{"formula": "ZrVS4", "sg": "No. 7", "xc": "SevenNet-l3i5 (machine-learned potential)", "remark": "doubtful: it relaxed to a cell whose proportions differ from the given one's by over 8%", "formation energy [eV/atom]": -1.01}
{"formula": "TaPd9Sb2", "sg": "No. 123", "case": "substitutional zinc on the palladium site (Zn(Pd)) (site 1 of 4), 5.56% Zn", "xc": "HSE06 hybrid DFT", "density of states within about 0.4 eV of the Fermi level [states/eV per atom]": 0.376}
{"formula": "AsNF2", "sg": "No. 36", "xc": "rVV10", "shear modulus (Hill average) [GPa]": 6.13, "Young's modulus (Hill average) [GPa]": 16.41, "Poisson's ratio (Hill average)": 0.339}
{"formula": "PtSeTe", "sg": "No. 156", "xc": "DFT-LDA", "density of states within about 0.4 eV of the Fermi level [states/eV per atom]": 0.367}
{"formula": "AuSn4Sb3", "sg": "Pmn21", "case": "neutral Sn-on-Au antisite, 32-atom cell, from the pure elements", "xc": "vdW-DF2", "remark": "doubtful: it includes the strain energy of another functional's geometry", "formation energy [eV]": 0.46}
{"formula": "HfZrS2Te2", "sg": "No. 12", "case": "2D sheet, 1 layer", "xc": "r2SCAN+D3(BJ)", "mean distance to the nearest neighbour [Å]": 2.657, "height between the outermost atoms [Å]": 3.753, "lattice constant a [Å]": 3.805, "lattice constant b [Å]": 6.577}
{"formula": "NbWS2Se2", "sg": "No. 8", "case": "substitutional phosphorus on the sulfur site (P(S)) (site 3 of 4), 1 in 8", "xc": "HSEsol", "density of states within about 0.4 eV of the Fermi level [states/eV per atom]": 0.274}
{"formula": "D019 WIr3", "sg": "P63/mmc", "xc": "r2SCAN meta-GGA", "density of states within about 0.4 eV of the Fermi level [states/eV per atom]": 0.550}
{"formula": "ZrPtGe", "sg": "P63mc", "case": "(11-20) surface, 6.4 Å film", "xc": "HSE06 hybrid DFT", "remark": "doubtful: it includes the strain energy of another functional's geometry", "surface energy [J/m2]": 2.15}
{"formula": "GaS", "sg": "No. 12", "case": "2D sheet, 2 layers", "xc": "DFT-LDA", "electron affinity [eV]": 4.03}
{"formula": "Mg2CdZn2Se5(11-20) slab", "sg": "No. 160", "case": "4.1 Å film", "xc": "r2SCAN meta-GGA", "surface energy [J/m2]": 0.36}
{"formula": "Fe2Ir2O7", "sg": "Fd-3m", "xc": "PET-OMat-S (machine-learned potential)", "remark": "not the ground state", "bulk modulus [GPa]": 191}
{"formula": "URuB4", "sg": "Cmmm", "case": "(010) surface, 4.7 Å film", "xc": "HISS", "remark": "doubtful: it includes the strain energy of another functional's geometry", "surface energy [J/m2]": 3.16}
{"formula": "SiC", "sg": "No. 8", "case": "substitutional boron on the carbon site (B(C)) (site 3 of 7), 7.14% B", "xc": "r2SCAN meta-GGA", "lattice constant a [Å]": 22.63, "lattice constant b [Å]": 3.042, "lattice constant c [Å]": 4.434, "mean distance from the doped site to its 4 nearest neighbours [Å]": 1.787, "change in volume per atom [%]": 1.296}
{"formula": "Sc2Co2Si", "sg": "No. 12", "case": "neutral cobalt vacancy defect (Vac(Co)), 35-atom cell", "xc": "GGA-PBEsol", "density of states within about 0.4 eV of the Fermi level [states/eV per atom]": 0.936}
{"formula": "RuAsSe(1 1 0) slab", "sg": "No. 14", "case": "8.2 Å film", "xc": "PET-OMat-S (machine-learned potential)", "surface energy [J/m2]": 1.14}
{"formula": "La2C2N4ClF", "sg": "Pm", "xc": "r2SCAN meta-GGA", "remark": "doubtful: the cell and its end members may not have kept one structure", "energy of mixing from LaCN2F and LaCN2Cl in the P21/m structure [meV/atom]": 44.19}
{"formula": "MgCdS2(0 1 0) slab", "sg": "No. 8", "case": "6.1 Å film", "xc": "TASK", "electron affinity [eV]": 2.31}
{"formula": "FeAl6", "sg": "Cmcm", "case": "Na substituting for Al (site 2 of 3), 1 in 24", "xc": "vdW-DF-C09", "density of states within about 0.4 eV of the Fermi level [states/eV per atom]": 0.305}
{"formula": "Ta2WV3C6", "sg": "No. 12", "case": "neutral tantalum-on-vanadium antisite (Ta(V)) (site 2 of 2), 24-atom cell", "xc": "BLYP", "density of states within about 0.4 eV of the Fermi level [states/eV per atom]": 0.430}
{"formula": "Fe7Ni3(1 0 0) slab", "sg": "No. 12", "case": "12.6 Å film", "xc": "GGA-PBEsol", "magnetic moment [μB/atom]": 1.93}
{"formula": "Mg2LaPd(1 1 0) slab", "sg": "No. 63", "case": "11.9 Å film", "xc": "r2SCAN+SOC", "work function [eV]": 3.58}
{"formula": "YFeF6(1 0 0) slab", "sg": "No. 12", "case": "7.9 Å film", "xc": "HSE06 hybrid DFT", "ionization potential [eV]": 10.43}
{"formula": "MgGa12", "sg": "No. 204", "case": "neutral gallium-on-magnesium antisite (Ga(Mg)), 52-atom cell", "xc": "r2SCAN meta-GGA", "density of states within about 0.4 eV of the Fermi level [states/eV per atom]": 0.389}
{"formula": "La3Ag5Zn6", "sg": "No. 12", "case": "neutral zinc vacancy defect (Vac(Zn)) (6-fold site), 28-atom cell, from the pure elements", "xc": "SevenNet-0 (machine-learned potential)", "formation energy [eV]": 0.76}
{"formula": "Li3Ta2NbCo3Al3", "sg": "Imm2", "xc": "HSE06 hybrid DFT", "mean distance from Nb to its 8 nearest neighbours [Å]": 2.543}
{"formula": "Hf2Ni2Si3", "sg": "No. 11", "case": "neutral nickel self-interstitial (Ni(i)), 28-atom cell, from the pure elements", "xc": "GGA-PBEsol", "formation energy [eV]": 1.58}
{"formula": "Ba2RuIrGa6", "sg": "No. 225", "case": "substitutional palladium on the ruthenium site (Pd(Ru)), 1 in 4", "xc": "GGA-PBEsol", "remark": "doubtful", "substitution energy [eV]": -0.19}
{"formula": "SiGe3C4", "sg": "No. 8", "xc": "HSE06 hybrid DFT", "theoretical band gap [eV]": 2.87}
{"formula": "K2CoF2Br2", "sg": "No. 12", "xc": "GGA-PBEsol", "remark": "doubtful", "theoretical widest gap near the Fermi level [eV]": 1.101}
{"formula": "ReTe2", "case": "(001) slab, about 13 Å thick", "xc": "HSE06 hybrid DFT", "theoretical band gap [eV]": 0.00}
{"formula": "Zn6S2SeTe3", "sg": "No. 8", "case": "neutral sulfur self-interstitial (S(i)), 36-atom cell, from the pure elements", "xc": "r2SCAN+D3(BJ)+SOC", "remark": "doubtful: it includes the strain energy of another functional's geometry", "formation energy [eV]": 0.41}